First-principles data

formula; space group; functional; theoretical band gap with SOC [eV]
ZrV6Sn4; R-3m; r²SCAN; 0.00